formula	method	remark	log10(k′/s⁻¹), with k′ the pseudo-first-order rate constant at 100 Pa co-reactant and 200 °C	log10(k′/s⁻¹), with k′ the pseudo-first-order rate constant at 100 Pa co-reactant and 300 °C	log10(k′/s⁻¹), with k′ the pseudo-first-order rate constant at 100 Pa co-reactant and 400 °C
gas-phase reaction Sn(NEtMe)4 + H2O → Sn(NEtMe)3(OH) + HNEtMe	transition-state theory on ωB97M-V//PBE0-D3(BJ)	not checked against measurements; the reactants first form a complex; the barrier from the reactants' complex may be much higher	1.0	1.1	1.2